Simulation summary

Within HSE06//r2SCAN+rVV10, the removal of one surface atom as SiBr2(g) on (2×1) Si(100) with H on every dimer atom, one each, after 5.1 nm⁻² of the H is displaced by Br (periodic surface cell, 1.18 nm² in area) (remark: not checked against measurements; an upper bound) is found to have an E<sub>rem</sub>, lowest value among the sites found, any ligands sourced from the surface of 5.25 eV. The removal of one surface atom as SiH(g) on Si0.5Ge0.5(100)-(2×1), with one H on each dimer atom, after adsorbing 3.3 O per nm² (1.23 nm² cell) was studied in RPBE//r2SCAN+rVV10 (remark: not checked against measurements; a rebuilt layer, which a real surface needn't reach; an upper bound; one random arrangement of the alloy), where its E<sub>rem</sub>, lowest value among the sites found, any ligands sourced from the surface equals 5.63 eV. The removal of one surface atom as GaBr3(g) on InGaZnO<sub>4</sub> (amorphous, OH-terminated, rearranged) with Br substituted for OH at an areal density of 6.9 nm⁻² (periodic surface cell, 1.16 nm² in area) was studied in rev-vdW-DF2//r2SCAN+rVV10 (remark: not checked against measurements; a rebuilt layer, which a real surface needn't reach; an upper bound; one patch of a glass that a learned potential made), where its E<sub>rem</sub>, lowest value among the sites found, any ligands sourced from the surface equals 2.96 eV. Within r2SCAN+rVV10, the removal of one surface atom as CuH(g) on initially bare Cu(100), after adsorbing 1.0 H per nm² (1.01 nm² cell) (remark: not checked against measurements; an upper bound) is found to have an E<sub>rem</sub>, lowest value among the sites found, any ligands sourced from the surface of 4.37 eV. Within RPBE//r2SCAN+rVV10, the removal of one surface atom as AlI3(g) on initially bare Al(111), after adsorbing 4.8 I per nm² (0.83 nm² cell) (remark: not checked against measurements; an upper bound) is found to have an E<sub>rem</sub>, lowest value among the sites found, any ligands sourced from the surface of 0.56 eV.